GaBAs2 (Fmm2, No. 42), Ga_B^0 defect (site 1 of 2), 32-site supercell / HSE / calculated maximum gap around the Fermi energy 1.261 eV / calculated gap between the highest occupied and lowest unoccupied levels 1.261 eV